Calculated properties

PET-OMAD-S (machine-learned potential) gives Co4Ni4AsP3 [I4mm] (remark: without LO-TO splitting) a maximum zone-center phonon frequency (no LO-TO splitting) of 479 cm⁻¹.
r2SCAN+D3(BJ)-ATM gives trigonal silver fulminate (AgNCO) [R-3] a static dielectric constant of 6.3.
r2SCAN+rVV10 gives GeSiC [P3m1] (at 3 GPa) a calculated energy band gap of 0.00 eV.
GLLB-SC predicts that BeZn3S4 [P-43m] has a direction-averaged hole mass mh (harmonic mean) of 0.493 mₑ.